Computed values

Zn2CdS3 (space group Cmc21)
functional: DFT-r2SCAN
density: 4.41 g/cm3
energy above the convex hull of competing phases: 5 meV atom⁻¹
cohesive energy of the solid: 3.05 eV/atom

RuZr4 (space group I4/m)
functional: DFT-r2SCAN
mean atomic volume: 21 Å^3/atom

BaCuSe2O6 (space group C2/c)
functional: Boltzmann equation in r²SCAN+U
off-diagonal share of the phonon thermal conductivity at 300 K in an r2SCAN+U BTE calculation: 18.40 %
average frequency-normalised phonon broadening at 300 K at the r2SCAN+U level: 3.7 %

BaCd2O3 (space group Imm2)
functional: evGW0
theoretical bandgap: 1.9 eV